{"formula": "amorphous phase of Si4O5N2", "case": "reaction Si-O + H2 → Si-H + H-O of one molecule with one Si-O bond, one bond chosen as representative, 1.65 Å long, coordination 2 O + 2 N at the attacked Si and 2 Si at the leaving O, angle at that O 139°", "xc": "PBE0-D3(BJ) on r²SCAN+rVV10 geometries", "remark": "a learned potential made the glass", "calculated E_g (Γ point, unreacted cell without the molecule) [eV]": 6.73, "calculated cell bandgap at the Γ point with the molecule adjacent, prior to reaction [eV]": 6.79, "calculated Γ-point band gap of the product supercell [eV]": 6.58}
{"formula": "TaCp(CO)4 adsorbed on N-terminated ε-TaN(10-11)", "xc": "optB88-vdW//rev-vdW-DF2", "remark": "the same calculation in rev-vdW-DF2 missed its lab check on binding energies", "harmonic Gibbs free energy of adsorption at 10 Pa and 200 °C [eV]": -2.40, "harmonic Gibbs free energy of adsorption at 10 Pa and 300 °C [eV]": -2.07, "harmonic Gibbs free energy of adsorption at 10 Pa and 400 °C [eV]": -1.74}
{"formula": "an N dangling bond (backed by two Si) with added F near the interface of Si3N4 on the polar faces of GaN", "case": "5.4 Å into the amorphous Si3N4 from interface 1, the Ga face, (0001), of GaN against Si3N4", "xc": "HSE06", "remark": "one site in one model; the passivant doesn't stay bonded at the defect; the defect moves or rebonds away from this site; this method missed its lab check", "isotropic N-14 hyperfine coupling constant of the atom with the largest spin density, charge state -1 [MHz]": 25.1}
{"formula": "non-crystalline In–Ga–Zn oxide with [In]:[Ga]:[Zn] = 2:1:2", "case": "In atom (bonded to 5 O at 2.11 to 2.20 Å), quenched sample no. 5, free of defects", "xc": "HSE06 on r²SCAN geometries", "remark": "such values missed their lab check, which had only other elements; a learned potential made the glass; the sign means little, as η is near 1", "indium-115 quadrupolar coupling C_Q [MHz]": 204}
{"formula": "a-InGaO (In:Ga = 1:2)", "case": "O atom (neighbours Ga at 1.84 Å (which has 3 O), Ga at 1.85 Å (4 O), In at 2.21 Å (6 O); 2.74 Å from the defect) at an O vacancy (charge +1; the missing O was bonded to 1 In and 2 Ga; nearest metals Ga at 1.6 Å, In at 1.8 Å, Ga at 2.6 Å, Ga at 3.3 Å and In at 3.4 Å)", "xc": "LAK on r²SCAN geometries", "remark": "a learned potential made the glass; this form is never the stable one in HSE06", "s-like net spin within the atom's PAW radius [electrons]": 0.004, "n_p↑ − n_p↓ within the atomic PAW sphere [electrons]": 0.061}
{"formula": "an α-In2Se3-type monolayer of GaInS2Se (S-Ga-Se-In-S from the bottom)", "case": "relaxed from a polar start, fourfold metal below and sixfold above", "xc": "r²SCAN", "remark": "not checked against measurements; another form is lower than the polar one", "E_v vs. top-surface vacuum level [eV]": -6.807, "CBM vs. vacuum (top surface) [eV]": -5.981}
{"formula": "perovskite SrTiO3/CaTiO3 (001) superlattice", "case": "3/1 period, free-standing, orthorhombic Pmc2_1, a_pc ≤ b_pc", "xc": "PBEsol", "remark": "not checked against measurements", "cell length a [Å]": 3.880, "length of lattice vector b [Å]": 3.880, "c lattice parameter [Å]": 3.860, "formula-unit volume [Å³]": 58.11, "avg. ∠M–X–M (X = anion linking MX₆ octahedra) [deg]": 165.1, "largest cell-angle deviation Δθ_max from 90° [deg]": 0.1}
{"formula": "aqueous-phase Ti–O bond breaking by the HF2⁻ anion in titanium silicate modeled by the Ti(OH)3-OSi(OH)3 cluster", "case": "microsolvated by 3 extra waters, 1 mol/L etchant, metal binds the entering ligand first", "xc": "B3LYP-D4/C-PCM", "remark": "this method missed its lab check; the metal has fewer neighbors than in many solids, so may react far more easily than its film; the metal may hold too few waters; ωB97M-V's barriers on metals are below measured ones; forms with a further bridge, which can be much lower, were left out", "free energy rise between the two structures that determine the ωB97M-V barrier (25 °C) [kJ/mol]": 12.8}
{"formula": "Si(111), with one H on each top Si atom", "case": "Si atom (in SiH3; bonded to 3 H, and to Si of the surface) of reacted SiH2 (turned into SiH3 (with H from the slab, on Si)), coverage 0.87 per nm²", "xc": "r²SCAN on r²SCAN+rVV10 geometries", "remark": "other products may be lower", "Bader charge on Si in the ground state [e]": 1.94, "net Bader charge of the core-ionized silicon atom, core-hole charge included [e]": 0.86, "number of electrons gained by the adsorbate on core-hole formation from Bader analysis, which overestimates the charge transfer": 0.85}
{"formula": "ZrHfO4", "sg": "Pc", "case": "W replacing Hf complexed with Al replacing Hf, polar orthorhombic phase, Hf and Zr in alternate (001) planes, charge -1, spin 1, about C1 symmetry, nucleus: Zr with 7 O at 2.09 to 2.29 Å, 3.38 Å from the atom with the most spin", "xc": "r²SCAN on HSE06 geometries", "remark": "not checked against measurements", "e²qQ/h (⁹¹Zr) [MHz]": 30.1}
{"formula": "hydroxyl-terminated α-Al2O3(0001) at a bridging OH coverage of 15.3 nm⁻²", "case": "C atom (in C12H29N3Ta; bonded to 3 H and C; one of 7 alike) of the adsorbed product of the step O-H* + Ta(NtBu)(NEt2)3 → O-Ta(NtBu)(NEt2)2* + HNEt2, at a coverage of 0.73/nm²", "xc": "r²SCAN+rVV10", "remark": "the product may have lower forms", "C–H bond length [Å]": 1.09, "C-C bond distance [Å]": 1.52, "height relative to the topmost heavy atom of the surface before adsorption [Å]": 4.4}
{"formula": "interstitial H near the interface of GeO2 on Ge(001)", "case": "0.3 Å into the amorphous GeO2 from interface 1, bonded to 1 O at charge +1, bonded to 1 Ge at charge -1", "xc": "HSE06", "remark": "one site in one model", "net spin polarization N↑ − N↓ in charge state +1 [μ_B]": 0.00, "d(H–O), shortest bond of the H atom, q = +1 [Å]": 0.985, "IAO charge of the H atom, charge state +1 [e]": 0.40}
{"formula": "reaction H3PO4 + Si(SiH3)(OSiH3)3 → Si(SiH3)(OSiH3)2(OP(O)(OH)2) + SiH3(OH) in aqueous solution", "case": "in pure water, 1 M undissociated molecules, continuum solvation only", "xc": "ωB97M-V/C-PCM//B3LYP-D4", "remark": "checked against only a few measurements", "free energy of reaction ΔG_r (T = 25 °C) [kJ/mol]": 17.2}
{"formula": "beta-Ga2O3", "sg": "C2/m", "case": "Ca on Ga's site next to In on Ga's site, charge -1, on the Ga site with 6 O at 1.94 to 2.07 Å, atom: In with 6 O at 2.08 to 2.22 Å, part of the defect", "xc": "HSE06 ΔSCF on r²SCAN geometries", "remark": "such values missed their lab check, which had only other elements", "In 3d core-level binding energy shift relative to substitutional In on the Ga site in charge state 0 [eV]": -0.42}
{"formula": "HCHO* dissociation to HCO* + H* on Cl/Ir(111) with 7.8 Cl atoms/nm²", "case": "slab cell with a surface area of 1.03 nm²", "xc": "harmonic transition-state theory on r²SCAN+rVV10//rev-vdW-DF2", "remark": "the same calculation in rev-vdW-DF2 missed its lab check on clean surfaces' barriers; the layer rearranges into a higher form than its reference, and a lower one may exist; the search may have missed a lower arrangement of the layer", "log10 of the site-normalized backward rate constant in s⁻¹ at unit coverages, 300 °C": 6.9}
{"formula": "aqueous Si-N acid hydrolysis of Si(OH)3-NHSiH3 (SiN cluster model) with H3O⁺", "case": "no further explicit waters, etchant at 1 mol/L, associative path", "xc": "B3LYP-D4/C-PCM", "remark": "this method missed its lab check; with so few waters the barrier may be far off; ωB97M-V's Si-N barriers are far below those from measured etch rates", "free energy rise between the two structures that determine the ωB97M-V barrier (25 °C) [kJ/mol]": 67.6}
{"formula": "reaction of SiF3-SiH3 (a silicon cluster model) with H3O⁺ in water that hydrolyzes the Si–Si bond", "case": "1 M etchant, 3 more waters treated explicitly, associative channel", "xc": "r²SCAN-D4/SMD//B3LYP-D4", "remark": "this method missed its lab check; probably too high, as the hydronium must stay beside the bond", "overall free-energy barrier ΔG‡ (25 °C, largest climb from the reactants or any earlier minimum) [kJ/mol]": 157.9, "log10 of the Eyring rate constant per bond (s⁻¹) at 25 °C and 1 M etchant": -14.9}
{"formula": "pristine Ta(110) surface", "case": "reaction TiCl3* → TiCl2* + Cl* (further dissociation; following TiCl4 → TiCl3* + Cl*; the grafted Ti is bonded to four Ta of the surface), in-plane supercell area 1.23 nm²", "xc": "RPBE//r²SCAN+rVV10", "remark": "not checked against measurements; its electronic state is in doubt", "kinetic barrier, largest minimum-to-TS energy rise [eV]": 0.31, "barrier for the reverse reaction [eV]": -0.04, "E_a,overall (largest energy increase from any state to a later one) [eV]": 0.35}
{"formula": "reaction of WF5I with HI to form WF4I2 and HF in the gas phase", "xc": "transition-state theory with Eckart tunneling on CCSD(T)//ωB97X-D3(BJ)", "remark": "the same calculation in ωB97M-V missed its lab check on rates; part of the path wasn't followed, so the barrier may be higher; its basis overbinds saddles with such heavy atoms, so the barrier is probably too low", "log10 of the high-pressure-limit rate constant (cm³ molecule⁻¹ s⁻¹) at 100 °C": -28.3, "log10 of the high-pressure-limit rate constant (cm³ molecule⁻¹ s⁻¹) at 200 °C": -25.2, "log10 of the high-pressure-limit rate constant (cm³ molecule⁻¹ s⁻¹) at 300 °C": -23.1, "log10 of the high-pressure-limit rate constant (cm³ molecule⁻¹ s⁻¹) at 400 °C": -21.7}
{"formula": "a 4-atom Mg cluster on bare monoclinic HfO2(-111)", "case": "lowest form found, unreacted with the surface", "xc": "r²SCAN+rVV10", "remark": "this method missed its lab check; rests on an intact structure that is metastable against reacting with the surface; the flat form isn't level", "per-atom dissociation energy of the supported cluster into isolated adatoms [eV]": 0.27, "energy to remove one atom from the cluster as an isolated adatom [eV]": 0.26}
{"formula": "S-site-doped 2H-MoS2 (P63/mmc) with an atomic ratio Si/(S + Si) of 2.08% (7.7×10²⁰ cm⁻³)", "case": "ordered uncharged dopants in a bulk layered crystal, r2SCAN+rVV10-optimized lattice of the undoped material, spin-orbit effects ignored", "xc": "TASK on r²SCAN+rVV10 geometries", "remark": "not checked against measurements", "energy of the conduction valley at K relative to the valley between Γ and K (undoped host) [eV]": -0.072, "change on doping in the energy of the conduction valley at K relative to the valley between Γ and K [eV]": 0.038}
{"formula": "zb-AlN:Sr,Zr with Sr on 4.17% and Zr on 4.17% of cation sites", "case": "zero stress, one Al44Sr2Zr2N48 special quasirandom structure (SQS)", "xc": "r²SCAN+rVV10", "remark": "the same calculation in HSE06 missed its lab check", "calculated band gap (counting any defect levels) [eV]": 2.3}
{"formula": "reconstructed fluorinated wurtzite ZnO(10-10) surface bearing F, after adsorption of 1.5 HF molecules per nm²", "case": "1.34 nm² slab cell", "xc": "rev-vdW-DF2//r²SCAN+rVV10", "remark": "a rebuilt layer, which a real surface needn't reach", "modification-induced vacuum level shift, measured against the potential deep inside the slab [eV]": -0.23}
{"formula": "Ni2Si", "sg": "Pnma", "case": "migration of the B interstitial", "xc": "PBEsol on rescaled r²SCAN geometries", "remark": "not checked against measurements; reaching this path from the most stable site may cost more", "energy barrier to diffusion parallel to the (100) plane uncorrected for zero-point vibrations [eV]": 0.95, "diffusion barrier in the (100) plane with r2SCAN zero-point correction [eV]": 0.93}
{"formula": "low-cristobalite SiO2(101) carrying 4.9 single (Q³) SiOH groups per 100 Å²", "case": "reaction Mg-O-H* + Ti(OMe)4 → Mg-O-Ti(OMe)3* + MeOH (next cycle's ligand exchange; following O-H* + MgCp2 → O-Mg(C5H5)* + CpH and then O-Mg(C5H5)* + H2O → O-Mg(OH)* + CpH; the grafted Mg is bonded to two O and one OH of the surface), A_cell = 1.63 nm²", "xc": "HSE06-D3(BJ)//r²SCAN+rVV10", "remark": "not checked against measurements; the starting surface has a lower form", "E_ads before reaction (negative = bound) [eV]": -2.06, "ΔE_rxn (separated reactants → separated products) [eV]": -0.92, "ΔE_rxn from separated reactants to products still adsorbed on the surface [eV]": -1.70, "E_des of the gas-phase product [eV]": 0.78}
{"formula": "Mo2C", "sg": "Pbcn", "case": "Nb migration by the vacancy mechanism, on Mo's site, paired with a vacancy of Mo, axes a < c < b", "xc": "optB86b-vdW on r²SCAN geometries", "remark": "the same calculation in r2SCAN missed its lab check", "activation energy of diffusion at a fixed vacancy concentration [eV]": 2.56}
{"formula": "bromellite (BeO)", "case": "interstitial Au atom", "xc": "r²SCAN with HSE06 band edges", "remark": "a lower state may be missing; the carriers may be the host's own; the guest may have taken a host atom's site; such peaks were too low in GaN", "luminescence peak if a centre of charge -1 captures a hole radiatively [eV]": 3.31}
{"formula": "Cu(P(CH3)3)(acac) adsorbed on Al/Cu-terminated θ-CuAl2(101)", "case": "acac: acetylacetonate", "xc": "rev-vdW-DF2", "remark": "this method missed its lab check on binding energies; some starts fell apart, so it may be short-lived", "harmonic Gibbs free energy of adsorption at 10 Pa and 200 °C [eV]": -1.20, "harmonic Gibbs free energy of adsorption at 10 Pa and 300 °C [eV]": -0.90, "harmonic Gibbs free energy of adsorption at 10 Pa and 400 °C [eV]": -0.61}
{"formula": "bare Cu(111)", "case": "reaction Cl* + H* → HCl (ligand's removal by adsorbed hydrogen; following HCl → Cl* + H*), 0.88 nm² cell", "xc": "transition-state theory on rev-vdW-DF2//r²SCAN+rVV10", "remark": "not checked against measurements", "log10(k/s⁻¹) at 100 °C": -2.6, "log10(k/s⁻¹) at 200 °C": 0.9, "log10(k/s⁻¹) at 300 °C": 3.2, "log10(k/s⁻¹) at 400 °C": 4.8}
{"formula": "hydroxylated monoclinic ZrO2(-111) surface (4.5 bridging OH/nm²)", "case": "C atom (bonded to 2 H, N and C; one of 4 alike) of intact adsorbed Hf(NEtMe)4, at a coverage of 0.75/nm²", "xc": "r²SCAN ΔSCF on r²SCAN+rVV10 geometries", "remark": "not checked against measurements; at best metastable, as a reacted form is lower; a bond of the surface opens", "XPS chemical shift of C 1s vs. C bonded to 2 H, N and C in Hf(NEtMe)4(g) [eV]": -1.17, "initial-state component of the C 1s CLS relative to C bonded to 2 H, N and C in gaseous TEMAH [eV]": 0.01, "screening contribution to the C 1s binding-energy shift relative to gas-phase tetrakis(ethylmethylamido)hafnium (C bonded to 2 H, N and C) [eV]": -1.18}
{"formula": "reaction Ru(C6H6)(chd)* → Ru(cyclo[CCHCHCHCHCH])(chd)* + H* on Ru(10-15) precovered with 5.9 CO per nm²", "case": "1.69 nm² cell, chd: 1,3-cyclohexadiene", "xc": "rev-vdW-DF2", "remark": "this method missed its lab check on clean surfaces' barriers", "difference in gas-referenced transition-state energy between the covered and clean surfaces (covered − clean) [eV]": 0.46}
{"formula": "F/NH-terminated a-Si3N4 (4.3 F/nm², 4.3 NH/nm²)", "case": "etch step (*N)2(*NH)SiF + CHF3(g) → (*N)2SiF2 + *NH(CHF2) (CHF3 breaking the Si-N back bond (to *NH)), site: Si, initial bonds: F 1.59 Å, N 1.69 Å, N 1.80 Å, N 1.84 Å, bond broken: 1.69 Å, cell area: 1.16 nm²", "xc": "rev-vdW-DF2//r²SCAN+rVV10", "remark": "not checked against measurements; one patch of a glass that a learned potential made; one site of one small amorphous model; the surface is metastable, as it has a lower form", "E_ads of the reactant (negative if bound) [eV]": -0.30}